Computed values

We ran PBEsol on Zr2TiN (Immm) and found that its average volume per atom is 16.4 Å^3/atom.

We ran r2SCAN on SrGd2O4 (Pnma) and found that its E_f is -3.51 eV/atom.

When the Hf2AlN MAX phase(10-11) surface (P6_3/mmc) is calculated with PBEsol, the surface energy is 2.00 J m-2.

We ran r²SCAN+rVV10 on Cd3GaSbTe3 (R3m) and found that its E_f is -0.37 eV/atom.

We ran r²SCAN+rVV10 on LuYO2(O2) (P3m1) and found that its E_f is -3.13 eV/atom.

We ran HSE06 on CsNaTiO3 (Cmcm) and found that its magnetic moment is 0.00 μ_B/atom.

When Ra11Sb10 (Immm) is calculated with r²SCAN+rVV10, the density is 6.90 g/cm3, the energy relative to the most stable decomposition products is 3 meV atom⁻¹ and the E_coh per atom is 3.33 eV/atom.

We ran r²SCAN+rVV10 on the (114) surface of Nd2Bi (I4/mmm) and found that its surface energy is 1.02 J m-2.